With MACE-MPA-0 (machine-learned potential), we obtain for Hf3RhS6 (R-3) a minimum optical phonon frequency ω$_{min}$ at the Γ point (imaginary modes negative) of 72.30 cm⁻¹.